[r²SCAN+rVV10] zero-bias MIM junction of FE ZrO2(001) (Pca2_1) with Pt(110) on both sides, 8 cation planes thick, fcc Pt strained to fit the film, abrupt single-domain model, polarization counted from cubic fluorite, polarized from bottom to top, with one O moved from the film's outermost layer into the electrode at the top interface, one per 80 Å², neutral cell (remark: not checked against measurements; the electrode is strained by up to 5.3%; an electrode reconstructed; the defect may be spread over several sites): relaxed vacancy–Zr nearest-neighbor distance = 1.91 Å, relaxed vacancy–Pt nearest-neighbor distance = 1.75 Å, relaxed vacancy–O nearest-neighbor distance = 2.15 Å, distance from the moved O to the nearest Pt after relaxation = 2.01 Å
[r²SCAN+rVV10] a shorted capacitor of polar (Pca21) ZrO2 (001) between Ir(110) electrodes, 8 cation planes thick, fcc Ir strained to fit the film, abrupt single-domain model, polarization counted from cubic fluorite, polarized from bottom to top, with one O moved from the film's outermost layer into the electrode at the bottom interface, one per 80 Å², neutral cell (remark: not checked against measurements): relaxed vacancy–Zr nearest-neighbor distance = 2.28 Å, relaxed vacancy–O nearest-neighbor distance = 2.55 Å, relaxed vacancy–Ir nearest-neighbor distance = 1.70 Å, distance from the moved O to the nearest Ir after relaxation = 1.99 Å